Simulation summary

* S on an Al site at the Σ7 (321)[-111] symmetric tilt grain boundary of CsCl-structured RuAl, substitutional at an Al site 1.3 Å from the GB plane, one solute per 1.00 nm²: r²SCAN (remark: not checked against measurements) E<sub>seg</sub> vs. substitutional solute in bulk RuAl (E<sub>seg</sub> < 0: segregation favored) -0.38 eV
* bare monoclinic HfO2(-111), ordered monolayer of the phosphonic acid C4H11O3P (R-PO(OH)2 → RPO3H* + H*, R = butyl, H* on a surface anion): r2SCAN+rVV10 on rev-vdW-DF2 geometries (remark: this kind of calculation missed its lab check; at one density or more, a proton has passed between the heads, so the equation gives their average form; at one density or more, protons moved, so the layer isn't quite the equation's product) energetically most favourable coverage on a per-molecule basis, of 2.29 and 4.58 2.29 molecules/nm²
* bare Mo(110) surface, C atom (in C8H13Pt; bonded to 3 H and Pt) of the adsorbed product of the step Pt(MeCp)Me3 → Pt(MeCp)Me2* + Me*, θ = 0.89 nm⁻²: PBEsol ΔSCF on r2SCAN+rVV10 geometries (remark: its lab check passed, but had no case like this; the product may have lower forms; a charge-transfer final state, so the main line may lie higher) C 1s XPS peak position on a Fermi-referenced binding-energy scale calibrated with one measured line 283.57 eV
* OH-terminated a-Al<sub>2</sub>O<sub>3</sub> (7.2 groups/nm²) following O–H* + Mo[N(CH3)2]4(g) → O–Mo[N(CH3)2]3* + HN(CH3)2(g), H2 adsorbed, at a gas pressure of 10 Pa, in a 1.11 nm² simulation cell: transition-state theory on ωB97M-V//r2SCAN+rVV10 (remark: not checked against measurements; a structure isn't fully relaxed; its electronic state is in doubt; one patch of a glass that a learned potential made; the precursor's own reaction is doubtful; the slab has a lower form) base-10 logarithm of the equilibrium fractional coverage of the intact adsorbate at 250 °C, without reactions -8.7
* GaN(10-10) (clean surface), etch step *NH2 + *NH → *N + NH3(g) (NH3 forming from NH2 and a neighbouring NH; once the site has reacted with 3 HF), computational cell spanning 0.99 nm² in the surface plane: r2SCAN+rVV10 (remark: charges from the smooth valence density) Bader charge on the reacting H in the TS 0.46 e
* amorphous indium zinc oxide with an atomic In:Zn ratio of 1:3, O atom (neighbours Zn at 1.96 Å (which has 4 O), Zn at 1.98 Å (4 O), In at 2.06 Å (5 O), Zn at 2.34 Å (5 O)), melt-quench model no. 4, without defects, 1 eV smearing, energy calibration from the experimental ZnO peak position: LAK with a full core hole on r2SCAN geometries (remark: not checked against measurements; a learned potential made the glass) peak absorption cross section at the oxygen K edge (1st peak out of 3) 1.24 Mb, absolute height of the 2nd of 3 peaks in the oxygen K-edge absorption spectrum 0.52 Mb, O K-edge XAS peak height (absolute cross section, 3rd of 3 peaks) 0.43 Mb
* amorphous indium zinc oxide with an atomic In:Zn ratio of 5:1, O atom (bonded to 4 In; 3.70 Å from the defect) at interstitial H (charge -1; as a hydroxyl; nearest metals In at 2.7 Å, In at 2.8 Å, In at 2.8 Å, In at 2.8 Å and In at 2.9 Å): r²SCAN (remark: not checked against measurements; a learned potential made the glass; metals trap two of the electrons, and in HSE06 such forms are almost never as stable as charge +1; includes a lasting rearrangement of the glass; without the cell's charged background, about 0.2 eV higher per unit of positive charge; with the core hole its sign may differ) ΔE<sub>B</sub>(O 1s, initial state) with respect to the pristine-film O average -0.11 eV, initial-state chemical shift of the O 1s XPS binding energy from the same atom's defect-free value -0.02 eV
* amorphous In2O3, O atom (bonded to 3 In; 2.54 Å from the defect) at an O vacancy holding two H (charge +2; as one H on metal and a hydroxyl; the missing O was bonded to 4 In; nearest metals In at 2.1 Å, In at 2.5 Å, In at 2.8 Å, In at 2.9 Å and In at 3.5 Å): HSE06 on r2SCAN geometries (remark: such values missed their lab check; a learned potential made the glass) C_Q(¹⁷O) 4.52 MHz
* isolated neutral B–Te atom pair, lowest electronic state identified: scalar-relativistic r2SCAN highest occupied orbital eigenvalue ε<sub>H</sub> at 1 Å -3.00 eV, highest occupied orbital eigenvalue ε<sub>H</sub> at 1.1 Å -3.88 eV, highest occupied orbital eigenvalue ε<sub>H</sub> at 1.2 Å -4.71 eV, highest occupied orbital eigenvalue ε<sub>H</sub> at 1.3 Å -5.36 eV, highest occupied orbital eigenvalue ε<sub>H</sub> at 1.4 Å -5.83 eV, highest occupied orbital eigenvalue ε<sub>H</sub> at 1.5 Å -6.19 eV
* amorphous InGaZnO4 (cooled at 3 K/ps), In atom (bonded to 6 O; 3.94 Å from the defect) at an O vacancy (charge 0; the missing O was bonded to 2 In and 1 Ga; nearest metals Ga at 1.6 Å, In at 1.8 Å, In at 2.4 Å, Ga at 3.3 Å and Zn at 3.4 Å): HSE06 on r2SCAN geometries (remark: such values missed their lab check, which had only other elements; a learned potential made the glass) ¹¹⁵In quadrupolar coupling constant C_Q 156 MHz
* gaseous bis(acetylacetonato)platinum (Pt(acac)2), Pt atom (bonded to 4 O), isolated gas-phase molecule: RPBE ΔSCF on r2SCAN+rVV10 geometries (remark: its lab check passed, but lacked some of these elements; its calibration, in a metal, may not carry over; less sure for a transition metal in a compound) platinum 4f7/2 ionisation energy referred to the vacuum level and calibrated against one measured line 78.00 eV
* 4H-SiC (P63mc) with As on 2.78% of the C sites (1.3×10²¹ cm⁻³), periodic array of neutral dopants, site beside 4 Si (hexagonal), at the undoped r2SCAN lattice, site symmetry 3m, no spin-orbit coupling: LAK on r2SCAN geometries (remark: not checked against measurements; another form is close in energy, and other methods may prefer it) doped-to-undoped band velocity ratio at the Fermi surface, corrected for supercell band folding 0.99, unfolded spectral weight at the Fermi level 79 %, contribution of arsenic orbitals to the band on the Fermi surface (FS) 2.9 %, replaced-atom character of the undoped band at the Fermi surface 0.7 %
* glassy Ga<sub>2</sub>O<sub>3</sub>, Ga atom (neighbours O at 1.83, 1.83, 1.87 and 1.88 Å; nearest metal Ga at 2.91 Å; 2.17 Å from the defect) at an O vacancy (charge +2; the missing O was bonded to 4 Ga; nearest metals Ga at 2.1 Å, Ga at 2.2 Å, Ga at 2.3 Å, Ga at 2.4 Å and Ga at 3.3 Å): HSE06 on r2SCAN geometries (remark: such values missed their lab check; a learned potential made the glass) gallium-71 quadrupolar coupling C_Q 29.9 MHz, asymmetry parameter η of the electric field gradient tensor 0.69
* bare C54-TiSi2(001), N atom (bonded to 2 N, and to Si of the surface) of intact adsorbed benzotriazole, coverage 0.64 per nm²: r2SCAN ΔSCF on r2SCAN+rVV10 geometries (remark: not checked against measurements; the thin slab distorts; the surface is metastable, as it has a lower form) core-level N 1s binding-energy shift (relative to N bonded to 2 N in gaseous benzotriazole, after adding the adsorbate-free surface's work function) -2.83 eV, initial-state part of the N 1s shift (relative to N bonded to 2 N in gaseous benzotriazole, after adding the adsorbate-free surface's work function) 0.07 eV, final-state (screening) part of the N 1s shift (relative to N bonded to 2 N in gaseous benzotriazole, after adding the adsorbate-free surface's work function) -2.90 eV
* wurtzite ZnO in P63mc, Mg migration by the interstitial mechanism, path: the lowest for long-range travel within one plane, charge +2: HSE (remark: not checked against measurements) migration energy 0.97 eV
* hexagonal InN in No. 186, 30° 1/3⟨1-100⟩ partial dislocation on the basal plane, Burgers vector 1/3⟨1-100⟩, line along ⟨11-20⟩, glide plane (0001), core structure: glide set, unreconstructed, dipole array with cores 17 Å apart: HSE06 on r2SCAN geometries (remark: this method missed its lab check; the cell has little or no gap, so it may not be converged; bands overlap or are partly filled) highest occupied electronic state of the two cores, referenced to the bulk valence band edge (bulk E<sub>g</sub> = 0.68 eV) 1.48 eV, lowest unoccupied state above the bulk valence band maximum, over both dislocation cores, for a bulk band gap of 0.68 eV 1.48 eV
* bcc Nb, Au at a substitutional site (Au<sub>Nb</sub>): GGA-PBEsol (remark: this method missed its lab check) relaxation volume ΔV<sub>rel</sub> -1.7 Å³
* the gas-phase ligand exchange TiCl4 + Al(N(CH3)2)3 → Ti(N(CH3)2)Cl3 + Al(N(CH3)2)2Cl: PBE0-D3(BJ)//ωB97X-D3(BJ) (remark: not checked against measurements) ΔH<sub>rxn</sub> at 298 K -56.3 kJ mol⁻¹
* pristine Cu(111), bis(ethylcyclopentadienyl)ruthenium adsorbed on a full inhibitor layer of 1-hexyne (bound by BuCCH → C6H9* + ½ H2; 6.1 per nm²), cell footprint 1.48 nm²: transition-state theory on optB88-vdW//r2SCAN+rVV10 (remark: not checked against measurements; with estimated vibrations) log10 of the rate coefficient for molecular desorption in s⁻¹ at 150 °C 12.8
* 4H-SiC in P63mc, F on C's site, on the quasi-cubic site of C, net spin 1 μB at charge +2 and 0 μB at charge +1: HSE (remark: one charge is never the lowest (negative U)) ε(+1/+2) − E<sub>v</sub> 1.02 eV, E<sub>c</sub> − ε(+1/+2) 2.12 eV
* reaction MoO2Br2(g) + 5 SiH3CH3(g) → MoSi2(s) + SiBr2(g) + 2 SiO(g) + 15/2 H2(g) + 5 CH3(g): RPBE//rev-vdW-DF2 (remark: this method missed its lab check, putting depositions too far uphill) electronic contribution to the reaction energy 12.30 eV, Gibbs reaction energy at 200 °C, all gases at 1 bar each 5.62 eV, Gibbs reaction energy at 300 °C, all gases at 1 bar each 4.42 eV, Gibbs reaction energy at 400 °C, all gases at 1 bar each 3.21 eV
* fcc Rh Σ9 (221)[1-10] symmetrical tilt grain boundary containing C, interstitial solute, areal density 4.62 nm⁻²: r²SCAN shortest C–Rh interatomic distance 2.00 Å, carbon solute charge by Bader partitioning -0.47 e, expansion normal to the boundary relative to the clean boundary 0.20 Å
* electron-induced heterolytic cleavage HfHF<sub>2</sub> → HfF<sub>2</sub>⁺ + H⁻ in the gas phase: ωB97M-V//ωB97X-D3(BJ) (remark: not checked against measurements) reaction threshold energy from thermochemistry at 0 K 9.91 eV
* amorphous In-Ga-Zn oxide (In:Ga:Zn = 1:1:4), In atom (bonded to 5 O and 1 H; to 5 O without the defect; 2.21 Å from the defect) at an O vacancy holding one H (charge -1; as H on metal; the missing O was bonded to 1 In, 1 Ga and 1 Zn; nearest metals Ga at 2.0 Å, In at 2.1 Å, Zn at 2.4 Å, In at 3.2 Å and Zn at 3.5 Å): HSE06 on r2SCAN geometries (remark: such values missed their lab check, which had only other elements; a learned potential made the glass; it may ionize in a larger cell; metals trap two of the electrons, and in HSE06 such forms are almost never as stable as charge +1) ¹¹⁵In quadrupolar coupling constant C_Q -279 MHz
* aqueous cleavage of the B-O bond of [B(OH)F2-OSiH3]⁻ (a cluster model of borosilicate glass) by H3PO4, with 3 extra water molecules treated explicitly, 1 mol L⁻¹ etchant, via a dissociative pathway: LC-ωPBE-D3(BJ)/SMD//B3LYP-D4 (remark: this method missed its lab check) ΔG of the reactant complex vs. separated reactants (25 °C) 8.4 kJ mol⁻¹, Gibbs energy of the first transition state relative to the separated reactants (B-O breaks and H transfer, 25 °C) 66.4 kJ/mol, G<sub>rel</sub> of the intermediate (bond cleaved without replacement, T = 25 °C, isolated reactants as zero) 61.9 kJ mol⁻¹, ΔG of the product complex vs. separated reactants (25 °C) 8.7 kJ mol⁻¹
* the gas-phase reaction Se(NHtBu)2 → Se(NH2)(NHtBu) + Me2C=CH2: ωB97M(2)//PBE0-D3(BJ) (remark: not checked against measurements) enthalpy of reaction at 298 K 77.1 kJ mol⁻¹
* amorphous 4:2:3 indium-gallium-zinc oxide, O atom (bonded to 4 In; 3.42 Å from the defect) at interstitial H (charge -1; as a hydroxyl; nearest metals In at 2.6 Å, In at 2.7 Å, In at 3.0 Å, Zn at 3.0 Å and In at 3.2 Å): HSE06 on r2SCAN geometries (remark: such values missed their lab check; a learned potential made the glass; metals trap two of the electrons, and in HSE06 such forms are almost never as stable as charge +1) C_Q(¹⁷O) 2.44 MHz
* α-cristobalite SiO2(101) with 4.9 single silanols per nm², band of the Hf-N stretch of NH bonded to Hf and N (mixed with the skeletal bend at NH bonded to Hf and N; one mode per cell) at the reacting site after the step O-HfCl3* + N2H4 → O-HfCl2(NHNH2)* + HCl (earlier: HfCl4 binds at O-H and loses Cl as HCl), 1.6 nm² cell: r2SCAN+rVV10 (remark: such values missed their lab check in r2SCAN+rVV10; the product may have lower forms) ω<sub>harm</sub> 554 cm^-1, ν̃_harm with H replaced by ²H 509 cm^-1
* freestanding (112)-oriented tetragonal ZrO<sub>2</sub> (P42/nmc) thin film with a thickness of 8 cation layers, indices for (a, b, c) = (3.6, 3.6, 5.2) Å, 4 H<sub>2</sub>O(ads) per 37 Å² on each side: one-shot HSE06 on r2SCAN+rVV10 orbitals and geometries (remark: not checked against measurements) E<sub>rel</sub> of the parent crystal (reference: bulk monoclinic P21/c) 96.6 meV per cation
* P-site-doped InP (F-43m) with 3.1×10²⁰ S atoms per cm³ (1.56% of that sublattice), without spin-orbit coupling, r2SCAN+rVV10 cell size and shape kept as before doping, periodically spaced neutral dopants: TASK on r2SCAN geometries (remark: the same calculation in HSE06 missed its lab check; the sampled k-points may miss some valleys) optical gap widening in a charged cell of the undoped host with as many extra electrons and a uniform positive background 0.703 eV, optical mass m<sub>opt</sub> with the donors replaced by host atoms and jellium at the same free-electron count 0.266 mₑ, unscreened plasma energy ħω_p of the undoped host at the same electron density in jellium 1.26 eV
* polar orthorhombic (Pca21) ZrO2 with Ba on 3.12% of the cation sites and compensating vacancies on 1.56% of the O sites, clamped to the polar phase's (111) plane at -3% biaxial strain, in its own lowest orientation, one quasi-random Zr31BaO63 cell: r2SCAN+rVV10 cell volume normalized per cation site 32.98 Å³, σ<sub>in</sub>-plane, mean (+ tensile, − compressive) -12.5 GPa
* ligand-exchange pathway from MoO<sub>2</sub>Cl<sub>2</sub> + SiH<sub>2</sub>Cl<sub>2</sub> to MoH(O)<sub>2</sub>Cl + SiHCl<sub>3</sub> in the gas phase: transition-state theory with Eckart tunneling on PW6B95-D3(BJ)//ωB97X-D3(BJ) (remark: not checked against measurements) decadic logarithm of the reaction rate constant in cm³ per molecule per second at 100 °C in the high-pressure limit -28.8, decadic logarithm of the reaction rate constant in cm³ per molecule per second at 200 °C in the high-pressure limit -25.9, decadic logarithm of the reaction rate constant in cm³ per molecule per second at 300 °C in the high-pressure limit -24.0, decadic logarithm of the reaction rate constant in cm³ per molecule per second at 400 °C in the high-pressure limit -22.6